Calculated properties

We ran r²SCAN+SOC on the neutral point defect V_Ca (14-fold site) in Ca5Ga2Al [Fmmm] (supercell size: 32 atoms, reference: pure elements) (remark: doubtful: it includes the strain energy of another functional's geometry) and found that its formation enthalpy is 1.48 eV.

We ran DFT (PBEsol) on the neutral point defect V_La in rhombohedral perovskite lanthanum cobaltate (cell size N_atoms = 40) (remark: doubtful: the moment doesn't fit the electron count, so bands are partly filled on this k-mesh) and found that its average DOS within approximately ±0.4 eV of the Fermi level is 0.669 states/eV per atom, its DOS spin polarization near EF is -57.31 %, its total magnetic moment per cell is 12.16 μB and its maximum local spin moment is 1.324 μB.

We ran SOGGA11-X on the point defect In_Ga (site 1 of 3) in Ga6AlP7 [I-4m2] (16.7% In doping) and found that its computed largest spacing between adjacent energy levels near the Fermi level is 3.971 eV and its computed energy of the lowest unoccupied state relative to the highest occupied state is 3.971 eV.

When Ti2GeSi3 [Pmm2] is calculated with r2SCAN meta-GGA, the E_f is -0.30 eV/atom.